compound	space group	system	theory	nearest-neighbor distance of H at the dislocation core [Å]	q_Löwdin(H) at the dislocation core [e]	lowest-energy site to core center distance [Å]	percentage excess in Voronoi volume at its preferred site in the pristine core [%]
cubic Au	Fm-3m, No. 225	interstitial H at the 1/2⟨110⟩ 60° dislocation, b = 1/2⟨110⟩, line direction ⟨110⟩, slip plane (111), defect spacing of 8.7 Å along the line	PBEsol	1.82	-0.21	6.0	2.3